Computed values

Within HSE06 on r2SCAN geometries, an In atom (bonded to 6 O; 3.29 Å from the defect) at interstitial H (charge -1; as H on metal; nearest metals Zn at 1.8 Å, In at 2.0 Å, In at 3.3 Å, In at 3.3 Å and In at 3.4 Å) in amorphous In-Zn-O with In:Zn = 5:1 (remark: such values missed their lab check, which had only other elements; a learned potential made the glass; usually not the lowest form at this charge) is found to have a ¹¹⁵In quadrupolar coupling constant C_Q of 182 MHz.

Within LAK on r2SCAN geometries, an In atom (bonded to 5 O and 1 H; to 6 O without the defect; 1.99 Å from the defect) at an O vacancy holding one H (charge +1; as H on metal; the missing O was bonded to 3 In and 1 Ga; nearest metals In at 2.5 Å, In at 2.5 Å, In at 2.7 Å, Ga at 2.7 Å and In at 3.0 Å) in amorphous In-Ga-O with In:Ga = 1:1 (remark: such values missed their lab check, which had only other elements; a learned potential made the glass; includes a lasting rearrangement of the glass) is found to have a ¹¹⁵In quadrupolar coupling constant C_Q of -206 MHz.

Within r²SCAN, an In atom (bonded to 5 O; 3.85 Å from the defect) at an O vacancy holding one H (charge -1; as H on metal; the missing O was bonded to 1 In and 3 Zn; nearest metals Zn at 1.9 Å, Zn at 2.0 Å, Zn at 2.1 Å, In at 2.6 Å and Zn at 3.1 Å) in amorphous In-Zn-O with In:Zn = 1:5 (remark: such values missed their lab check, which had only other elements; a learned potential made the glass; metals trap two of the electrons, and in HSE06 such forms are almost never as stable as charge +1) is found to have a ¹¹⁵In quadrupolar coupling constant C_Q of -41 MHz and an asymmetry parameter η of the electric field gradient tensor of 0.41.

Within r²SCAN, an In atom (bonded to 5 O; to 7 O without the defect; 3.70 Å from the defect) at an O vacancy (charge +2; the missing O was bonded to 1 In, 2 Ga and 1 Zn; nearest metals In at 2.0 Å, Ga at 2.0 Å, Zn at 2.2 Å, Ga at 2.4 Å and Ga at 3.4 Å) in amorphous oxide with a metal composition of In:Ga:Zn = 2:3:1 (remark: such values missed their lab check, which had only other elements; a learned potential made the glass; includes a lasting rearrangement of the glass) is found to have a ¹¹⁵In quadrupolar coupling constant C_Q of -161 MHz and an asymmetry parameter η of the electric field gradient tensor of 0.79.